Calculated properties

1. GdBiTe3 in R3m: r²SCAN mean atomic volume 36 A^3/atom